{"formula": "orthorhombic MnCoSi", "sg": "Pnma", "case": "+2% uniaxial strain along [010], other dimensions held", "xc": "MACE-MPA-0 (machine-learned potential)", "energy relative to the unstrained structure [meV atom⁻¹]": 3.151, "σ (uniaxial, tension positive) [GPa]": 4.170}
{"formula": "Si₆C₅Sn", "sg": "P3m1", "case": "at 1 GPa", "xc": "GFN1-xTB (tight binding)", "atomic volume [Å3/atom]": 13.5}
{"formula": "HHgOF", "sg": "Pmn21", "xc": "QSGW", "computed band gap [eV]": 3.24}
{"formula": "Mn₆S₄SeTe", "sg": "Cm", "case": "+0.5% uniaxial strain along [001]", "xc": "HSE06", "remark": "not the ground state", "atomic volume [Å3/atom]": 25.0}